DFT results

| crystal | space group | case | method | energy above rivals once emptied of Li [meV per atom] |
|---|---|---|---|---|
| orthorhombic AsLiNiO4 | Imma | element: Li | r2SCAN+U | 182 |